* Pb2ZrTiO6 (P4mm), +1.5% uniaxial strain along [100]: GGA-PBE (remark: doubtful) hole mass (harmonic mean over directions) 0.564 m_e
* Pb2TiHfO6 (P4/mmm): r²SCAN calculated smallest direct gap 2.020 eV
* Hf5C2N3 (R-3m, No. 166): PET-MAD-S 1.6 (machine-learned potential) energy of formation -1.66 eV/atom
* Mo2W2S7Se (Cm, No. 8): PBE+D3(BJ) lattice constant a 25.01 Å, lattice constant b 3.168 Å, lattice constant c 5.484 Å, density 6.761 g/cm³, mean distance to the nearest neighbour 2.411 Å, β of the conventional cell 102.6 °
* InTiO3 (Pm-3m): GGA-PBE Poisson's ratio (Hill average) 0.325, longitudinal speed of sound in a polycrystal 6.732 km/s, transverse speed of sound in a polycrystal 3.425 km/s, elastic Debye temperature 498.6 K
* Ga10P8SbAs (Pm, No. 6): GGA-PBE volume 22.0 Å³/atom
* ordered AlP0.5As0.5 (Pmn2_1, No. 31), +1.6% biaxial strain in the (001) plane, other dimensions held: GW (G0W0 from PBE) calculated band gap 2.38 eV
* 2H-WSe2 (P63/mmc): rev-vdW-DF2 bulk modulus 48 GPa; vs experiment: bulk modulus 72 GPa
* GaSc2N3 (Cm, No. 8), on the lattice of In2GaN3: GGA-PBE mean electron mass 0.39 m_e
* PtCo2Si6 (Immm, No. 71): GGA-PBE density of states within about 0.2 eV of the Fermi level 0.302 states/eV per atom
* Al2LuYO6 (P-3m1, No. 164), +2% biaxial strain in the (10-10) plane, other dimensions held: r²SCAN hole mass (harmonic mean over directions) 1.293 m_e, energy relative to the unstrained cell 11.56 meV/atom, mean in-plane stress, positive in tension 8.270 GPa
* ordered Al0.5Ga1.5O3 (R3, No. 146), +2% biaxial strain in the (0001) plane: PET-OMAD-S (machine-learned potential) energy relative to the unstrained cell 10.52 meV/atom, mean in-plane stress, positive in tension 8.748 GPa